{"compound": "gas-phase dissociation SnCl3(acac) → SnCl2(acac) + Cl", "system": "acac: acetylacetonato", "method": "PBE0-D3(BJ)//ωB97X-D3(BJ)", "remark": "not checked against measurements", "dissociation energy at 0 K [eV]": 3.42}
{"compound": "H-covered Ge(111)", "system": "neutral Sb atom on Ge's site, 1.25 nm² cell", "method": "r2SCAN+rVV10", "remark": "this method missed its lab check", "segregation energy from the eighth atomic layer to the top atomic layer (negative if favourable) [eV]": 0.33, "segregation energy from the eighth atomic layer to the second atomic layer (negative if favourable) [eV]": 0.12, "segregation energy from the eighth atomic layer to the third atomic layer (negative if favourable) [eV]": 0.05, "segregation energy from the eighth atomic layer to the fourth atomic layer (negative if favourable) [eV]": 0.04, "segregation energy from the eighth atomic layer to the top atomic layer, with that site's H gone to the gas as ½ H2 (negative if favourable) [eV]": -1.28}
{"compound": "zinc-blende InP", "space_group": "F-43m", "system": "interstitial Na, in the lowest form on its migration path", "method": "PBEsol", "remark": "the same calculation in r2SCAN missed its lab check", "relaxation volume in charge state +1 with the Fermi level at the valence band maximum [Å^3]": 17.1, "relaxation volume of the defect with charge +1, electron chemical potential at the CBM [Å^3]": 30.0}
{"compound": "cobalt aluminide", "space_group": "No. 221", "system": "interstitial oxygen diffusion, at 1 bar O2, assuming a dilute solution and no compound formation", "method": "r2SCAN+rVV10 + harmonic transition-state theory on rescaled r2SCAN geometries and vibrations", "remark": "not checked against measurements; run without spin, though r2SCAN would give the crystal moments; the barrier differs much at the rougher settings that chose the path", "log₁₀[Φ/(atoms m⁻¹ s⁻¹)] at 100 °C": 10.4, "log₁₀[Φ/(atoms m⁻¹ s⁻¹)] at 400 °C": 13.6, "log₁₀[Φ/(atoms m⁻¹ s⁻¹)] at 800 °C": 15.2}
{"compound": "AlN(10-10) surface with every topmost Al capped by one NH2 and every topmost N by one H", "system": "surface N atom (bonded to 3 Al, and to Hf of the adsorbate; 1.8 Å below the adsorbate-free surface's top heavy atom) beside the adsorbed product of the step N-H* + N-Hf(NH2)3* → (N)2Hf(NH2)2* + NH3 (earlier: HfCl4 binds at N-H and loses Cl as HCl, then NH3 replaces the grafted group's Cl with NH2, releasing HCl (three times)), areal coverage of 1.08 per square nanometer", "method": "r2SCAN+rVV10", "remark": "the product may have lower forms", "smallest bond length d(N–Al) [Å]": 1.85, "maximum bond distance r_max(N–Al) [Å]": 1.90, "N(surface)-Hf(adsorbate) bond distance [Å]": 2.18}
{"compound": "gaseous Ca(OH)2", "method": "PBE0-D3(BJ)", "total dipole moment [D]": 0.05, "energy of the highest occupied molecular orbital [eV]": -7.20, "computed E_gap (HOMO-LUMO) [eV]": 6.04, "zero point energy [kJ/mol]": 65.2, "S° at T = 298 K [J/(mol K)]": 284, "harmonic wavenumber of the strongest infrared band [1/cm]": 414}
{"compound": "gas-phase reaction BH2(NMe2) → BH3 + MeN=CH2", "method": "CCSD(T)//ωB97M-V", "remark": "not checked against measurements; the saddle lies below the separated products", "enthalpy of activation at 298 K (one step) [kJ/mol]": 234.7}
{"compound": "clean Rh(111) surface", "system": "Br atom (bonded to 3 Rh of the surface; one of 2 alike) of reacted Br2 (split into 2 × Br (on Rh)), areal coverage of 1.01 per square nanometer", "method": "RPBE ΔSCF on r2SCAN+rVV10 geometries", "remark": "other products may be lower", "binding energy Eb of the bromine 3d5/2 level with respect to the Fermi energy after calibration to one experimental line [eV]": 69.15}
{"compound": "H abstraction from adsorbed cyclo[C(CH2CH3)(SiH2)CHCHCHCH] giving adsorbed cyclo[C(CH2CH3)(SiH)CHCHCHCH] and adsorbed H on Ni-terminated δ-Ni2Si(100) (b < a < c setting)", "method": "harmonic transition-state theory on RPBE//rev-vdW-DF2", "log10 of the forward rate coefficient in s⁻¹ at 200 °C": 12.2, "log10 of the forward rate coefficient in s⁻¹ at 300 °C": 12.4, "log10 of the forward rate coefficient in s⁻¹ at 400 °C": 12.6, "common logarithm of the rate constant of the back reaction in s⁻¹ per site, at 300 °C and unit coverages": 11.6}
{"compound": "an isolated pair of neutral Mo and Tc atoms", "system": "lowest electronic state found, head-on collision, by centre-of-mass energy", "method": "scalar-relativistic CCSD(T)", "remark": "not checked against measurements", "apsis of the collision at 10 eV [Å]": 1.469, "apsis of the collision at 30 eV [Å]": 1.318, "apsis of the collision at 100 eV [Å]": 1.108, "apsis of the collision at 300 eV [Å]": 0.903, "apsis of the collision at 1000 eV [Å]": 0.675, "apsis of the collision at 3000 eV [Å]": 0.4784}
{"compound": "rutile-structured SnO2", "system": "P42/mnm symmetry, under stress-free conditions", "method": "r2SCAN+rVV10", "remark": "not checked against measurements", "avg. bond distance for Sn [Å]": 2.061, "Sn effective coordination number": 6}
{"compound": "non-crystalline Ga-Zn oxide of metal composition Ga:Zn = 1:1", "system": "13 O atoms (those within 4 Å of the defect) at an O vacancy holding one H (charge +1; as H on metal; the missing O was bonded to 1 Ga and 3 Zn; nearest metals Zn at 1.7 Å, Zn at 1.8 Å, Zn at 2.6 Å, Ga at 3.2 Å and Ga at 3.2 Å)", "method": "r2SCAN", "remark": "not checked against measurements; a learned potential made the glass; includes a lasting rearrangement of the glass; without the cell's charged background, about 0.2 eV higher per unit of positive charge", "average initial-state O 1s core-level binding energy shift relative to the same atoms in the defect-free structure [eV]": 0.34}
{"compound": "Si(100)-(2×1), with one H on each dimer atom", "system": "tricarbonyl(trimethylenemethane)ruthenium adsorbed, 1.18 nm² cell", "method": "rev-vdW-DF2//r2SCAN+rVV10", "remark": "not checked against measurements", "non-dissociative adsorption energy (negative if bound) [eV]": -0.35}
{"compound": "cleavage of the Si–O bond by aqueous HF2⁻ in the Si(OSiH3)(OH)2-OH cluster model of SiO2", "system": "3 extra explicit H2O, [etchant] = 1 M, associative pathway", "method": "PBE0-D3(BJ)/SMD//B3LYP-D4", "remark": "this method missed its lab check; the change with temperature is unreliable", "log10 of the pseudo-first-order Eyring rate constant per bond in s⁻¹ at 80 °C and 1 mol/L etchant": 3.9}
{"compound": "non-crystalline In–Ga–Zn oxide with [In]:[Ga]:[Zn] = 1:3:2", "system": "O atom (of those within 4 Å) whose 1s level changes most at an O vacancy (charge 0)", "method": "r2SCAN with a full core hole", "remark": "such values missed their lab check; a learned potential made the glass", "maximum signed shift among 16 sites of the O K-edge NEXAFS onset from that of the same atom in the defect-free cell [eV]": 0.40, "1σ dispersion of the change in onset position of the oxygen K absorption edge over 16 sites [eV]": 0.35, "O K-edge XAS onset shift vs. the same atom without the defect (mean of the 4 sites with 2 Ga and 1 Zn nearest neighbors) [eV]": 0.02, "O K-edge XAS onset shift vs. the same atom without the defect (mean of the 3 sites with 1 Ga and 3 Zn nearest neighbors) [eV]": -0.05, "O K-edge XAS onset shift vs. the same atom without the defect (mean of the 3 sites with 1 In and 2 Ga nearest neighbors) [eV]": -0.40, "shift of the onset of the O K-edge absorption (relative to the same atom without the defect, mean over the 3 sites where it's bonded to 1 In, 2 Ga and 1 Zn) [eV]": -0.52}
{"compound": "AlSb", "space_group": "F-43m", "system": "perfect screw dislocation, Burgers vector 1/2⟨110⟩, line along ⟨110⟩, core structure: glide set, reconstructed with a double period, dipole array with cores 21 Å apart", "method": "HSE06 on r2SCAN geometries", "remark": "this method missed its lab check", "highest occupied electronic state referenced to the bulk valence band edge (bulk Eg = 1.79 eV) [eV]": 0.20, "energy of the lowest empty state with respect to the top of the bulk valence band, at a bulk energy gap of 1.79 eV [eV]": 1.24}
{"compound": "Ru_Al at the Σ5 (310)[001] STGB of CsCl-type RuAl", "system": "substituting on the most compressed Al site, one antisite atom per 0.84 nm²", "method": "r2SCAN", "remark": "not checked against measurements", "energy change on moving the solute from a substitutional site in bulk RuAl to the segregation site [eV]": 0.70}
{"compound": "cation-codoped polar orthorhombic Hf0.5Zr0.5O2 containing In (3.12% of cation sites) and Ta (3.12% of cation sites)", "system": "zero stress, one Hf15Zr15InTaO64 SQS supercell, coherent switching path through the t-phase", "method": "r2SCAN", "remark": "not checked against measurements", "energy barrier for polarization reversal [meV per formula unit]": 59.8, "ΔE(reversed − initial), same dopant site occupancy [meV per formula unit]": -0.2, "spontaneous polarization Ps (half the switched charge along c) [μC cm⁻²]": 51.6}
{"compound": "dissociative electron ionisation of an isolated MoCl2(CO)3 molecule into MoCl2(CO)2⁺, neutral CO and 2 outgoing electrons", "method": "ωB97M-V//ωB97X-D3(BJ)", "remark": "not checked against measurements; far from the other functionals; a ground state's spin is unsure", "minimum energy thermochemically required for the reaction at 0 K [eV]": 9.06}
{"compound": "(benzene)(1,3-cyclohexadiene)ruthenium adsorbed on bare θ-TaN(0001), ending in Ta", "system": "undissociated, 1.12 molecules/nm²", "method": "r2SCAN+rVV10", "remark": "the program warned about an electronic state; partly dissociated, with a bond stretched by over 18%; the surface is metastable, as it has a lower form", "surface deformation energy [eV]": 0.58, "deformation energy of the adsorbate [eV]": 7.00, "interaction energy of the deformed adsorbate and surface [eV]": -13.18, "non-local van der Waals contribution to the adsorption energy [eV]": -1.29}
{"compound": "gas-phase reaction NbBr4 → NbBr3 + Br", "method": "a collision-limit estimate on ωB97M-V//PBE0-D3(BJ) with Lindemann falloff", "remark": "not checked against measurements", "log10 of the upper-bound rate coefficient in s⁻¹ (300 °C, 100 Pa N2 buffer gas)": -13.0}
{"compound": "Lu3Cu4Si4", "space_group": "No. 71", "system": "r²SCAN geometry, a < b < c setting", "method": "r2SCAN + SOC + Boltzmann transport with a constant mean free path", "remark": "not checked against measurements", "transverse orbital magnetoresistance Δρ/ρ at Bλ = 100 T nm (averaged over three axes) [%]": 1.3, "transverse orbital magnetoresistance Δρ/ρ at Bλ = 1000 T nm (averaged over three axes) [%]": 36, "longitudinal Lorentz-force magnetoresistance Δρ/ρ0 (three-axis mean, B × mean free path = 100 T nm) [%]": 0.41, "longitudinal Lorentz-force magnetoresistance Δρ/ρ0 (three-axis mean, B × mean free path = 1000 T nm) [%]": 6.7}
{"compound": "α-cristobalite SiO2(101) with 4.9 single silanols per nm²", "system": "band of the antisymmetric Hf-O stretch of O bonded to C and Hf (one mode per cell) at the reacting site after the step O-H* + Hf(OMe)4 → O-Hf(OMe)3* + MeOH, 1.6 nm² cell", "method": "r2SCAN+rVV10", "remark": "not checked against measurements; the product may have lower forms; less sure, as it couples to atoms that were held", "IR band intensity per simulation cell (electric field along the surface normal) [km/mol]": 3.6}
{"compound": "the gas-phase dissociation AlMe2(SiCl3) → AlMe2 + SiCl3", "method": "PBE0-D3(BJ)//ωB97X-D3(BJ)", "remark": "not checked against measurements", "dissociation energy at 0 K [eV]": 3.08}
{"compound": "removal of one neutral chlorine atom from RhCl(CO)2⁺ in vacuum to leave Rh(CO)2⁺", "method": "ωB97M-V//ωB97X-D3(BJ)", "remark": "not checked against measurements; a ground state's spin is unsure", "ΔE of dissociation at 0 K [eV]": 2.17}
{"compound": "tungsten", "space_group": "No. 223", "system": "interstitial hydrogen (H_i), additional low-lying site, H in 4-fold W coordination, offset by 1.75 Å from the nearest unrelaxed W position", "method": "r2SCAN", "minimum H-W distance [Å]": 1.81}
{"compound": "AlH2(N(CH3)3)* → AlH(N(CH3)3)* + H* on Al/Ir-terminated IrAl(110)", "method": "rev-vdW-DF2", "remark": "this method missed its lab check; a bond is so stretched that an adsorbate may be little more than its pieces", "forward barrier Ea,fwd, referenced to the adsorbed reactant [eV]": 0.20}
{"compound": "amorphous In-Ga-Zn oxide (In:Ga:Zn = 3:1:1)", "system": "O atom (bonded to 2 In and 2 Zn; 3.47 Å from the defect) at an O vacancy holding one H (charge +1; as H on metal; the missing O was bonded to 2 In and 1 Zn; nearest metals In at 1.9 Å, In at 2.2 Å, Zn at 3.0 Å, Ga at 3.2 Å and In at 3.7 Å)", "method": "r2SCAN", "remark": "not checked against measurements; a learned potential made the glass; includes a lasting rearrangement of the glass; without the cell's charged background, about 0.2 eV higher per unit of positive charge; with the core hole its sign may differ", "initial-state chemical shift of the O 1s binding energy from its mean in the defect-free film [eV]": 0.10, "O 1s binding energy shift without final-state effects, relative to the same atom in the absence of the defect [eV]": 0.08}
{"compound": "In-doped wurtzite GaN with In on 16.7% of cation sites", "system": "cell relaxed to zero stress, single Ga40In8N48 SQS, all units switched together via the layered hexagonal phase", "method": "LDA", "remark": "not checked against measurements", "energy barrier for polarization reversal [meV per formula unit]": 457.4, "ΔE(reversed − initial), same dopant site occupancy [meV per formula unit]": 0.1, "spontaneous polarization Ps (half the switched charge along c) [μC cm⁻²]": 131.3}
{"compound": "periodic bulk crystal of In2O3", "space_group": "Ia-3", "system": "etch reaction 1/2 In2O3(s) + 3 Hhfac(g) → In(hfac)3(g) + 1.5 H2O(g)", "method": "HSE06-D3(BJ)//r2SCAN+rVV10", "remark": "only r2SCAN+rVV10 has a lab check's verdict", "overall reaction energy per removed atom [eV]": -0.10}
{"compound": "gas-phase ion-pair formation e⁻ + Rh(thd)(CO) → Rh(thd)⁻ + CO⁺ + e⁻", "system": "thd: 2,2,6,6-tetramethyl-3,5-heptanedionato", "method": "ωB97M-V//ωB97X-D3(BJ)", "remark": "not checked against measurements; a ground state's spin is unsure; spin-contaminated", "minimum energy thermochemically required for the reaction at 0 K [eV]": 15.62}
{"compound": "a (100) superlattice of rutile TiO2 and HfO2", "system": "1 and 1 cation planes in turn, stress-free, space group Cmm2, the ideal rutile cell's axes", "method": "r2SCAN+rVV10", "remark": "not checked against measurements; the cell is polar, so this may be a frozen ferroelectric's response; undoped rutile TiO2 comes out much too soft", "ionic polarisation (point-charge model, formal valences) [μC cm⁻²]": 20.5}